Computed values

r²SCAN run on Ru_Si at the (131) twin boundary in C54 TiSi₂, substituting on the most compressed Si site, one solute atom per 0.73 nm², with a the shortest axis and c the longest (remark: not checked against measurements) finished: E_seg vs. substitutional solute in bulk TiSi₂ (E_seg < 0: segregation favored) = -0.79 eV